Computed values

Calculations on Li2OsBr6 [P-31m] with r2SCAN+rVV10 yield a hole effective mass in the ab plane of 7.3 m_e and a mh* (∥ c) of 16 m_e.

With r2SCAN+rVV10, we obtain for C13H16O3 [P21] an avg. Bader charge (C) of 0.23 e, an avg. Bader charge (H) of 0.04 e and an avg. Bader charge (O) of -1.18 e.

Calculations on Cs3BAs2 [C2/c] with r2SCAN+rVV10 yield an electric field gradient Vzz at B of -2.57 ×10²¹ V/m², an asymmetry parameter η of the B EFG tensor of 0.01, an unsigned quadrupole coupling constant (QCC) of B of 2.53 MHz, a highest ν_NQR(B) of 1.26 MHz, an electric field gradient Vzz at As of -3.04 ×10²¹ V/m² and an asymmetry parameter η of the As EFG tensor of 0.57.

With r2SCAN shifted to the HSE06 gap, we obtain for Fr3Hg2F9 [P-3m1] a calculated offset of the absorption onset above the band gap of 0.00 eV, an E_onset (direct absorption, α = 10/μm) of 0.70 eV, an α_dir(589 nm) of 17 per μm and an ideal solar cell efficiency for a 0.5 μm thick absorber with direct absorption only of 12.5 %.

Calculations on K3AgZn2F9 [P-3m1] with r2SCAN yield a saturation magnetisation μ_0M_s of 0.055 T and a Fermi-level spin polarization of -100 %.

With r2SCAN+U, we obtain for Fe6OF11 [Amm2] a ΔHf of -2.45 eV atom⁻¹.

Calculations on CaMgSi [P21/m] with r2SCAN yield an electron effective mass mn* (density of states) of 0.42 m_e, an effective conduction band density of states (300 K) of 6.9e+18 cm^-3, a CB1–CB2 separation of 0.34 eV, an effective hole mass of 0.37 m_e, an effective hole mass for density of states calculations of 0.51 m_e and a Nv at 300 K of 9.1e+18 cm^-3.

With r2SCAN, we obtain for Mn6GeSi [P4/mmm] a d ln μ/d ln V of the magnetic moment μ of 1.09 and a bulk modulus of elasticity of 138 GPa.